Computed values

LaCuS2 (R-3m) by MS2 => calculated band gap 2.41 eV
C₂SnTi (P4̄m2, #115) by DFT-PBEsol => density 5.483 g/cm³, mean distance to the nearest neighbour 2.079 Å, lattice constant a 3.461 Å, lattice constant c 4.818 Å, mean distance from the Sn site to its 4 nearest neighbours 2.173 Å
NbZr2TiN4 (P4/mmm) by DFT-PBEsol => volume 10.9 Å³/atom
BInPSb (R3m, #160), (0001)-plane biaxial strain: +1.5% by LDA+SOC => hole mass (harmonic mean over directions) 0.115 m_e